NiAs-type MnTe / revPBE / net magnetization 0.00 μB/atom
hexagonal Fe4C2AsCl (P-6m2) / DFT-r2SCAN / net magnetization 0.87 μB/atom
trigonal PtVS2Se2 (P3m1), lattice parameters set to SnPtS2Se2 values / DFT-PBE / net magnetization 0.19 μB/atom
tetragonal SnMnIn2Te4 (I-42m), -0.8% biaxial strain parallel to (001) / DFT-PBE / net magnetization 0.00 μB/atom
NaLiV4O10 (Pm) / DFT-r2SCAN / net magnetization 0.12 μB/atom
P3-VNaS2 / DFT-PBE / net magnetization 0.50 μB/atom
rutile MoO2, uniaxial strain ε = -2% along [110] / DFT (LDA) / net magnetization 0.55 μB/atom
perovskite MnTlF3 / DFT-PBE (remark: not the ground state) / net magnetization 1.00 μB/atom
cubic PbCoAg2 (Fm-3m) / DFT-PBE (remark: not the ground state) / net magnetization 0.38 μB/atom
monoclinic Al3CuCo2 (C2/m), -2.4% biaxial strain parallel to (001) / DFT-PBE / net magnetization 0.17 μB/atom
orthorhombic Co3Ti2YSi3 (Amm2) / DFT-PBE / net magnetization 0.00 μB/atom
H4MnO2BrCl (Cm), +1.5% uniaxial strain along [010], other dimensions held / DFT-HSE06 / net magnetization 0.56 μB/atom
monoclinic VNaO2 (C2/m), -1% biaxial strain parallel to (001) / DFT-PBEsol / net magnetization 0.00 μB/atom
NbZrTi2O8 (Imm2) / DFT-PBE / net magnetization 0.07 μB/atom
monoclinic VBrCl (Cm) / DFT-HSE06 / net magnetization 0.00 μB/atom
AgCrTe2 (R3m), +2% biaxial strain in the (0001) plane / LDA (VWN) / net magnetization 0.75 μB/atom
TiVO4 (P21/c), -0.5% biaxial strain in the (001) plane / DFT-PBEsol / net magnetization 0.17 μB/atom
monoclinic Ni3Pt (C2/m), uniaxial strain ε = +0.5% along [001] / DFT-PBE / net magnetization 0.60 μB/atom; vs experimental value: unstrained Ni0.75Pt0.25 (alloy): saturation moment per atom = 0.44 μB
cubic Fe (Im-3m), +1.6% biaxial strain parallel to (001) / WC / net magnetization 2.04 μB/atom; vs experimental value: unstrained Fe (Im-3m): saturation moment per atom = 2.221 μB (extrapolated to 0 K)
rhombohedral FeBi2YO6 (R3) / DFT-PBE / net magnetization 0.50 μB/atom
triclinic RuLaBa2O6 (P-1), uniaxial strain ε = +1% along [100] / HSE06@PBE / net magnetization 0.30 μB/atom
tetragonal FeCdO2 (P4/mmm) / DFT-PBEsol / net magnetization 1.01 μB/atom
La2FeAlO6 (R-3), +1.6% biaxial strain in the (0001) plane / DFT-PBEsol (remark: doubtful: the cells may be in different spin or electronic states, so their differences needn't come from the stated change) / net magnetization 0.29 μB/atom
tetragonal CoFe2V (P4/mmm), +1.5% uniaxial deformation along [100], cell otherwise fixed / rev-vdW-DF2 (remark: doubtful) / net magnetization 1.07 μB/atom